wurtzite-structure Al₀.₆₇Sc₀.₃₃N with 16.7% of its cation sites occupied by Gd, cell and ions relaxed to zero stress, one Al₂₄Sc₁₆Gd₈N₄₈ SQS cell, single ferroelectric domain
functional: r²SCAN+rVV10
e33^clamped-ion: -0.52 C m⁻²
internal-strain contribution to the piezoelectric constant e33: 3.20 C m⁻²
elastic stiffness coefficient C33, clamped-ion contribution: 327 GPa

amorphous In-Zn oxide (In:Zn = 1:5), O atom (bonded to 1 In and 3 Zn at 1.94 to 2.20 Å), defect-free, quenched sample 2
functional: LAK on r²SCAN geometries
remark: such values missed their lab check; a learned potential made the glass; the sign means little, as η is near 1
C_Q (e²qQ/h) of ¹⁷O: 1.73 MHz

gas-phase dissociative ionization e⁻ + GaCl(NMe3) → GaCl⁺ + NMe3 + 2 e⁻
functional: ωB97M-V//ωB97X-D3(BJ)
remark: not checked against measurements
Eth (thermochemical, 0 K): 10.48 eV

β-Si3N4 (P63/m), Fe on Si's site, charge -1, spin 5/2, about Cs symmetry, nucleus: N with 2 Si at 1.68 Å and 1 Fe at 1.89 Å, 1.89 Å from the atom with the most spin, mean of 2 alike
functional: HSE06
¹⁴N principal hyperfine coupling constant (smallest in magnitude): 2.26 MHz
principal component of A(¹⁴N) with the second-largest magnitude: 3.89 MHz
principal ¹⁴N hyperfine coupling constant of largest magnitude: 5.24 MHz
core contribution to A_iso(¹⁴N): -1.42 MHz

bare amorphous Al₂O₃ substrate, C atom (in C2H6Al; bonded to 3 H and Al, and to Al of the surface) of reacted AlMe3 (split into C2H6Al (on Al and O) and CH3 (on Al)), adsorbate coverage of 0.90 per nm²
functional: HSE06 ΔSCF on r²SCAN+rVV10 geometries
remark: its lab check passed, but had no case like this; one small patch, and a learned potential made the glass; other products may be lower
C 1s core-electron binding energy (CEBE) from the adsorbate-free substrate's vacuum level on a scale anchored to one measured line: 290.65 eV

gaseous Pt(hfac)2, hfac: hexafluoroacetylacetonato
functional: ωB97M-V//PBE0-D3(BJ)
ground-state spin multiplicity, M = 2S + 1: 1

bare Co(0001) slab, reaction HfCp(OMe)3 → Hf(C5H5)(OMe)2* + OMe* (HfCp(OMe)3 = (cyclopentadienyl)trimethoxohafnium), lateral cell area 0.84 nm², under 10 Pa of gas
functional: transition-state theory on optB88-vdW//r²SCAN+rVV10
remark: r2SCAN+rVV10 missed its lab check on sticking probabilities; crowded by its periodic images
base-10 logarithm of the unimolecular rate constant from the adsorbed state in s⁻¹ at 250 °C: 8.3

gas-phase reaction Sr(hfac)2 + H2O → Sr(OH)(hfac) + Hhfac, hfac: hexafluoroacetylacetonato
functional: ωB97M-V//PBE0-D3(BJ)
remark: not checked against measurements
ΔH_rxn at 298 K: 150.5 kJ mol⁻¹
reaction free energy at 298 K and 1 bar: 134 kJ mol⁻¹
reaction free energy at 500 K and 1 bar: 120 kJ mol⁻¹
reaction free energy at 700 K and 1 bar: 106 kJ mol⁻¹